Computed values

Al3As4In (#215), copper dopant on an indium site, ordered phase of the alloy
functional: r2SCAN
distance from the Cu atom to its nearest neighbour, As (charge -1): 2.41 Å
displacement of the Cu atom from the lattice site (charge -1): 0.01 Å
distance from the Cu atom to its nearest neighbour, As (charge -2): 2.39 Å
displacement of the Cu atom from the lattice site (charge -2): 0.00 Å